First-principles data

When the etch step (*O)2Si(OH)2 + H2O(g) → (*O)Si(OH)3 + *OH (H2O breaking the Si-O back bond, with a neighbouring group of the surface as the proton's relay; once the site has reacted with 1 H2O) on amorphous SiO2 with a surface OH density of 4.1 nm⁻² (at the Si that starts bonded to O at 1.61, O at 1.63, O at 1.63 and O at 1.63 Å, whose 1.63 Å bond breaks, 1.45 nm² cell) is calculated with HSE06-D3(BJ)//r2SCAN+rVV10 (remark: r2SCAN+rVV10 missed its lab check on barriers; one patch of a glass that a learned potential made; one site of one small amorphous model; the surface is metastable, as it has a lower form), the activation barrier relative to the adsorbed reactants is 1.97 eV, the TS energy relative to isolated reactants is 1.27 eV and the backward activation energy E_a,b is 1.53 eV.

We ran RPBE//r2SCAN+rVV10 on the reaction Ge2H6(g) → GeH3* + GeH3* (dissociative adsorption; the two halves go to facing atoms of two dimer rows) at whichever two nearby dimer atoms give the lowest path (bare Si and bare Si) on adsorbate-free 2×1-reconstructed Si(001) surface in a 4-dimer simulation cell (1.18 nm² cell) (remark: r2SCAN+rVV10 missed its lab check on barriers; a spin crossing wasn't calculated; a state with two lone dangling bonds may have a lower, spin-polarized form) and found that its activation barrier relative to the adsorbed state is 0.71 eV, its E_TS relative to separated reactants is 0.78 eV and its energetic span of the reaction path (largest rise from any state to a later one) is 0.78 eV.